Bi2 In2 Ni3 (C2/m) by PBEsol → density of states within about 0.2 eV of the Fermi level 0.516 states/eV per atom
In4Te2SeS (Cm) by LDA (remark: doubtful: the gap is so narrow that the bands may be crossed or inverted) → computed band gap 0.1 eV
Co1 Ni1 O4 (P2/m), ultrathin sheet, N = 2 layers by PBEsol → density of states within about 0.2 eV of the Fermi level 0.484 states/eV per atom, spin polarisation near the Fermi level -79.33 %, largest spin moment on one atom 0.738 μB
(110) zinc-blende SiSn surface, 10.7-Å-thick slab passivated with hydrogen by RPBE → electron affinity 3.3 eV
As1 Si1 Ta1 (P4/nmm), neutral antisite Ta on the As sublattice (Ta_As), cell size N_atoms = 24 by optB88-vdW → density of states within about 0.4 eV of the Fermi level 0.309 states/eV per atom
MoN (molybdenum mononitride) (P6_3/mmc), neutral C at an interstitial site (C_i), biaxial ε∥ = -1% on (0001), 32 atoms/cell by PBE → largest shift of a host atom 0.825 Å
(11-20) wurtzite copper monochloride surface (P6_3mc), t_film = 3.8 Å by PBE+D3(BJ) → ionization energy 4.0 eV
(10-10) wurtzite gallium monoarsenide surface, t_film = 6.9 Å by PBE0@PBE → computed band gap 2.4 eV; vs measured: bulk GaAs (zincblende, F-43m): band gap 1.43 eV
Cu4 Pt1, film with its surfaces parallel to the (001) planes, slab thickness ca. 13 Å, Miller indices {110} in the underlying cubic lattice, Ag substitution at the outermost Cu positions by PBE → density of states within about 0.2 eV of the Fermi level 0.414 states/eV per atom
CaTe (calcium monotelluride), film with its surfaces parallel to the (110) planes, about 9 Å thick, with magnesium in place of the outermost calcium by vdW-DF-cx → computed band gap 0.9 eV
Ti5CN4 (C2/m), neutral Ti vacancy (next to 1 C and 5 N), 30-atom cell, from the pure elements by PET-OMAD-S (machine-learned potential) → defect formation energy 4.4 eV
Mo1 Se1 Te3 W1 (P3m1) by HSE06@PBE → computed widest gap near the Fermi level 1.101 eV, computed gap between filled and empty levels 1.101 eV